Within r²SCAN, wolframite-type GaNbO$_{4}$ is found to have a stiffness matrix element C$_{11}$ of 327 GPa, a stiffness matrix element C$_{12}$ of 170 GPa, a stiffness matrix element C$_{13}$ of 176 GPa, a stiffness matrix element C$_{22}$ of 314 GPa, a stiffness matrix element C$_{23}$ of 132 GPa and a stiffness matrix element C$_{33}$ of 362 GPa.
Within HSE, B4 O12 Sc3 Y1 in #2 is found to have a calculated band-gap energy of 6.26 eV.
Within r²SCAN, LaZn3P3 in Pnma is found to have a ΔH$_{f}$ of -0.76 eV per atom.
Pd4 Sc3 Sn1 in #123 was studied in r²SCAN, where its Sc 3d orbital occupancy per atom equals 1.7, its band center ε_3d − E$_{F}$ of occupied Sc states equals -2.57 eV, its Pd 4d orbital occupancy per atom equals 9.3, its band center ε_4d − E$_{F}$ of occupied Pd states equals -3.63 eV, its Sn 5s orbital occupancy per atom equals 1.4 and its band center ε_5s − E$_{F}$ of occupied Sn states equals -8.00 eV.
Gd2 O2 Os1 P2 Ru1 in #115 was studied in r²SCAN, where its ΔH$_{f}$ equals -2.12 eV per atom.
F3 O1 Pd2 in #6 was studied in r²SCAN, where its density of states at the Fermi energy equals 0.10 per eV per atom.
IrIn5 in Pmma was studied in r²SCAN, where its width of the hyperbolic region equals 0.00 eV and its average interband dielectric loss factor ε″ over the 800–2500 nm band equals 44.
Within r²SCAN, inverse Heusler Mn$_{2}$CoSi is found to have a normalized volume derivative of the magnetic moment, (V/M)(dM/dV) of 2.06 and a K of 165 GPa.
Ca2 Ga3 Ge1 Ir4 in #115 was studied in r²SCAN, where its bulk modulus equals 134 GPa.
The 193Ir Mössbauer parameters of Ag1 Ir1 Zn4 in #12 was studied in r²SCAN, where its chemical isomer shift of Ir relative to iridium metal equals -0.79 mm/s.
Within r2SCAN+rVV10, Ge2 Pb1 Rb2 S6 in #15 is found to have an EFG tensor eigenvalue V$_{zz}$ for Rb of -2.90 ×10²¹ V/m², a Rb quadrupolar asymmetry parameter η$_{Q}$ of 0.31, a magnitude of e²qQ/h at the Rb site of 9.35 MHz, a highest zero-field quadrupole resonance frequency of the Rb nuclei of 4.75 MHz, an EFG tensor eigenvalue V$_{zz}$ for Pb of 8.74 ×10²¹ V/m² and a Pb quadrupolar asymmetry parameter η$_{Q}$ of 0.43.
Within r²SCAN, Cs1 O8 Pm1 Se2 in #147 is found to have a density-of-states mass of conduction electrons of 0.62 m_e, an effective density of states at the conduction band edge at room temperature of 1.2e+19 per cm³, an energy of the next conduction band above the lowest one of 1.11 eV, an effective mass of a hole (m*$_{h}$) of 7.2 m_e, a hole density-of-states effective mass of 11 m_e and an effective density of states at the valence band edge at room temperature of 9.7e+20 per cm³.